one-shot HSE06 on r2SCAN+rVV10 orbitals and geometries run on freestanding polar orthorhombic (Pmn2_1) HfO2 (011) slab with 5 cation layers, indexed on a 3.4 × 5.1 × 3.8 Å cell, with 2 H2O taken up on each face per 43 Å² cell, faces named by its polarization as cut (remark: the same calculation in r2SCAN+rVV10 missed its lab check; the film left that phase as it relaxed, and what it became depends on the search; rough, as the bare film leaves this phase) finished: energy change from the bare film (per H2O taken up, negative if favorable) = -1.238 eV
LDA on r2SCAN+rVV10 geometries run on unsupported 8-cation-layer Hf0.5Zr0.5O2 (112) slab cleaved from the tetragonal P42/nmc phase, indexed using lattice parameters 3.6, 3.6 and 5.2 Å, Hf planes alternating with Zr planes, 3 exchange(s) of type O → 2 F per 37 Å² on each of the two surfaces (remark: not checked against measurements; the film left that phase as it relaxed, and what it became depends on the search; rough, as the bare film leaves this phase) finished: energy change from the bare film (per O replaced by 2 F, taking up HF and giving off H2O, negative if favorable) = -2.151 eV